First-principles data

formula	space group	case	functional	remark	anisotropic component (A∥ − A_iso)/2 of the ⁹¹Zr hyperfine tensor [MHz]
monoclinic ZrO2	P21/c	Nb on Zr's site next to Sr on Zr's site, charge 0, spin 1/2, about C1 symmetry, nucleus: Zr with 7 O at 2.04 to 2.32 Å, 3.91 Å from the atom with the most spin	HSE06	this charge is never the stable one; the isotropic part lacks core polarization	-3.48
HZO	Pc	Al-for-Hf substitution neighboring an interstitial H atom, polar orthorhombic phase, Hf and Zr in alternate (001) planes, charge -1, spin 1/2, about C1 symmetry, nucleus: Zr with 7 O at 2.07 to 2.25 Å, 3.54 Å from the atom with the most spin	DD-PBE0 on HSE06 geometries	hardly checked against measurements for such a metal; this charge is never the stable one; the orbital term is left out, and may be large; the isotropic part lacks core polarization	1.32